{"formula": "monoclinic HfO2", "sg": "P21/c", "case": "N on O's site, on the O site with 3 Hf neighbours at a mean 2.08 Å, net spin 1 μB at charge +2 and 0 μB at charge +1, in a metastable form at charge +1", "xc": "DFT (r2SCAN)", "remark": "it has rearranged away from the named sites; one charge is never the lowest (negative U); such energies were too low in their lab check", "vertical optical emission energy, conduction band to defect, charge +2 before capture [eV]": 2.03}
{"formula": "OH/NH-terminated β-Si3N4(0001) (6.0 OH/nm², 6.0 NH/nm²)", "case": "etch step (*N)2(*NH)Si(OH) + HF(g) + HF(g) → (*N)2(*NH)SiF + HF(g) + H2O(g) (HF replacing OH, with a second HF as the proton's relay), simulation box with 1.50 nm² in-plane area", "xc": "r2SCAN+rVV10", "remark": "the surface is metastable, as it has a lower form", "shift in the out-of-plane dipole per cell relative to the pre-step surface (positive toward vacuum, after reaction and loss of any volatile product) [e Å]": 0.04}